V2TeO7 (P213) / DFT-r2SCAN / magnetic moment 0.0 μB per atom
KNb12C8Se8 (P-3m1) / DFT-r2SCAN / magnetic moment 0.0 μB per atom
Fe6Mg11Mn6O32 (R32) / r2SCAN+U / magnetic moment 0.2 μB per atom
F4O2PbSn (P-1) / DFT-r2SCAN / magnetic moment 0.0 μB per atom
Bi2Mg3O6 (C2/m) / DFT-r2SCAN / magnetic moment 0.0 μB per atom
Ge2IrPt (P21/m) / DFT-r2SCAN / magnetic moment 0.0 μB per atom
CdCu2S4Si (Pc) / DFT-r2SCAN / magnetic moment 0.0 μB per atom
AlGaTe2 (Cm) / r2SCAN+rVV10 / magnetic moment 0.0 μB per atom
AcBC2La2N (Cmcm) / DFT-r2SCAN / magnetic moment 0.0 μB per atom
Ba2CaSnTe4 (R-3m) / DFT-r2SCAN / magnetic moment 0.0 μB per atom
Ca7O48Ta16Te (Cm) / r2SCANh / magnetic moment 0.0 μB per atom
Al23GdGeO48Si5 (Pm) / DFT-r2SCAN (remark: the magnetic order is undecided) / magnetic moment 0.1 μB per atom
As2BaHgNa2Ra2S2 (P-3m1) / DFT-r2SCAN / magnetic moment 0.0 μB per atom
GaGd7NbO32V7 (Cm) / DFT-HSE06 (remark: the magnetic order is undecided) / magnetic moment 0.1 μB per atom
Li3Pt5 (P-6m2) / r2SCAN+rVV10 / magnetic moment 0.0 μB per atom
AlLaMnO6Sr (F-43m) / DFT-PBEsol / magnetic moment 0.0 μB per atom